First-principles data

HSE06 ΔSCF on r²SCAN+rVV10 geometries gives a C atom (bonded to H, O and C) of intact adsorbed MeCHO on dried amorphous SiO2, with strained, exposed Si and 1.4 free OH per nm² (coverage 0.69 per nm²) (remark: not checked against measurements; one small patch, and a learned potential made the glass; the surface is metastable, as it has a lower form; at best metastable, as a reacted form is lower; less sure, as electrons probably drifted into a level that the hole pulls down) a core-level C 1s binding-energy shift (relative to C bonded to H, O and C in gaseous MeCHO) of 1.13 eV.